When the gas-phase dissociation SnH3Et → SnH3 + C2H5 is calculated with B2GP-PLYP-D3(BJ)//ωB97X-D3(BJ) (remark: not checked against measurements), the bond dissociation energy at 0 K is 2.72 eV. When Ti interstitial impurity inside a free-standing trigonal-prismatic (2H) WS₂ monolayer is calculated with rev-vdW-DF2 (remark: the same atoms are lower as another defect; not checked against measurements), the formation energy when neutral (from hcp Ti) is 4.24 eV. When the gas-phase ligand exchange Ti(N(CH3)2)4 + BH3 → TiH(N(CH3)2)3 + BH2N(CH3)2 is calculated with PW6B95-D3(BJ)//ωB97X-D3(BJ) (remark: not checked against measurements), the transition-state enthalpy at 298 K (relative to the separated reactants, singlet path, step 2 of 2) is -90.7 kJ/mol. When outward diffusion of O at the Ir(111) surface (the most weakly bound atom of an adsorbed layer of 5.2 O atoms/nm² (3 per cell), with the others left on the surface, from its most stable site up to 2.15 Å deep to that on the surface) is calculated with rev-vdW-DF2 (remark: not checked against measurements), the overall barrier (without zero-point energy) is 0.31 eV. We ran ωB97M-V//PBE0-D3(BJ) on the gas-phase reaction S(NEtMe)2 → SH(NEtMe) + MeN=CHMe (remark: not checked against measurements) and found that its reaction enthalpy at 298 K is 38.0 kJ/mol, its Gibbs energy of reaction at 298 K and 1 bar is -16 kJ/mol, its Gibbs energy of reaction at 500 K and 1 bar is -56 kJ/mol and its Gibbs energy of reaction at 700 K and 1 bar is -95 kJ/mol. We ran RPBE//r²SCAN+rVV10 on the reaction C2H2(g) → C2H2* (addition to dangling bonds; one C atom bonds to each site) at two neighbouring top atoms (bare C and bare C) on otherwise hydrogen-terminated diamond(111) (periodic surface cell, 0.88 nm²) (remark: not checked against measurements; a structure isn't fully relaxed; its electronic state is in doubt) and found that its adsorption energy before reaction (negative if bound) is 0.18 eV and its reaction energy (from the separated reactants to the product) is -3.56 eV. We ran r²SCAN+rVV10 on a rearranged form of amorphous Si3N4 with NH2 and NH (1.16 nm^2 surface supercell) (remark: one patch of a glass that a learned potential made) and found that its highest occupied level of the slab's upper half (relative to vacuum) is -5.07 eV and its lowest unoccupied level of the slab's upper half (relative to vacuum) is -0.88 eV. We ran HISS on interstitial O in amorphous In-Ga-Zn oxide (In:Ga:Zn = 2:1:1) (at a site where it rests at charge 0 as a peroxide ion, with O bonded to In at 2.19 Å, In at 2.19 Å, and O bonded to Zn at 1.94 Å, Zn at 2.04 Å) (remark: a learned potential made the glass; not checked against measurements, and a related check on crystals missed; one site in one model) and found that its transition level below conduction band (0/-2) is 1.31 eV and its transition level above valence band (0/-2) is 1.96 eV. We ran transition-state theory on rev-vdW-DF2//r²SCAN+rVV10 on bis(cyclopentadienyl)ruthenium adsorbed on a full inhibitor layer of bis(dimethylamino)dimethylsilane (bound by SiMe2(NMe2)2 + H* → SiC4H12N* + C2H7N; 2.1 per nm²) on amorphous SiO₂ surface bearing 4.1 OH groups per nm² (1.45 nm² slab cell, gas phase at 10 Pa) (remark: not checked against measurements; one patch of a glass that a learned potential made; the slab has a lower form; with estimated vibrations) and found that its log10 of the equilibrium fractional coverage by the intact molecule, ignoring reactions (250 °C) is -6.5. We ran optB86b-vdW on r²SCAN geometries on vacancy-assisted Pt migration in RuAl (Pm-3m) (substituting for Ru, as a complex with a vacant Ru site) (remark: not checked against measurements; activation energies built on it missed their lab check) and found that its migration barrier (in all three dimensions) is 2.30 eV and its top of the highest hop in which the guest moves (above the lowest guest-vacancy pair) is 2.30 eV. We ran r2SCAN meta-GGA on AlAs (F-43m) (tensile loading in the [100] direction, uniaxial stress state) and found that its transverse strain (perpendicular to the load and to [010], at 30% tensile strain) is -4.9 %, its transverse strain (perpendicular to the load and to [010], at 32.5% tensile strain) is -5.2 %, its transverse strain (perpendicular to the load and to [010], at 35% tensile strain) is -5.8 % and its transverse strain (perpendicular to the load and to [010], at 37.5% tensile strain) is -6.6 %. We ran LAK ΔSCF on r²SCAN geometries on an O atom (neighbours Zn at 2.05 Å (which has 4 O), In at 2.09 Å (6 O), In at 2.09 Å (6 O), In at 2.19 Å (6 O)) in amorphous In-Zn-O with In:Zn = 5:1 (melt-quench model no. 2, without defects) (remark: not checked against measurements; a learned potential made the glass) and found that its core-level O 1s binding-energy shift (relative to its element's mean in the defect-free film) is 0.04 eV. We ran LAK on r²SCAN geometries on an O atom (bonded to 2 In and 1 Zn; 3.09 Å from the defect) at interstitial H (charge +1; as a hydroxyl; nearest metals Ga at 2.5 Å, Zn at 2.5 Å, Ga at 2.7 Å, Ga at 3.4 Å and In at 3.4 Å) in amorphous InGaZnO4 (cooled at 270 K/ps) (remark: such values missed their lab check; a learned potential made the glass) and found that its quadrupole coupling C_Q of ¹⁷O is 3.01 MHz. We ran transition-state theory on optB88-vdW//r²SCAN+rVV10 (no better than guessing on published processes) on the initial uptake of tetrakis(dimethylamido)hafnium after the inhibitor (dimethylamino)trimethylsilane (100 Pa; a layer with a one-molecule gap in each cell wherever it stays) on bare W(110) versus 4H-SiC(0001), with one OH on each top Si atom (at 10 Pa precursor) (remark: r2SCAN+rVV10 missed its lab check on sticking probabilities; first steps on ideal surfaces, not a film's selectivity; this approach missed its lab check on selectivity; uptake on W(110) may be too high; uptake on hydroxylated SiC may be too high) and found that its log10 of the uptake rate on W(110) over that on hydroxylated SiC (150 °C) is 0.0, its log10 of the uptake rate on W(110) over that on hydroxylated SiC (250 °C) is 0.0 and its log10 of the uptake rate on W(110) over that on hydroxylated SiC (350 °C) is 1.0. When removal of one neutral chlorine atom from gaseous TiCl₄(PH₃)⁻ to leave TiCl₃(PH₃)⁻ is calculated with ωB97M-V//ωB97X-D3(BJ) (remark: not checked against measurements; far from the other functionals), the dissociation energy at 0 K is 4.09 eV. When [Co(C₂H₃N₄)(H₂O)₅]⁺(aq) (octahedral, quartet, ligand bound by 1 ring N; ligand, in any protonation state: 3-amino-1,2,4-triazole) is calculated with B3LYP-D4/C-PCM with no outer waters, the O-H bond length of the most positive H is 0.971 Å, the zero-point energy is 496.3 kJ/mol and the coordination number of Co is 6.